C on O's site near the interface of amorphous SiO2 on amorphous InGaZnO4 (model 2), at a depth of 3.4 Å in amorphous InGaZnO4 from interface 2
functional: HSE06
remark: one site in one model; a metastable level; the glass itself may hold the carrier; this method missed its lab check
(-1/-2) charge transition level above the VBM of amorphous InGaZnO4: 2.55 eV